Simulation summary

[r2SCAN+U shifted to the HSE06 gap] orthorhombic K₃O₇Si₂V [Cmcm]: a-axis refractive index at 589 nm = 1.70, refractive index for 589 nm light polarised parallel to the b-axis = 1.66, refractive index n in the crystallographic c direction at λ = 589 nm = 1.67
[r²SCAN] orthorhombic Fe₃Pd₂Rh₃ [Immm]: density of states at the Fermi level = 0.56 per eV per atom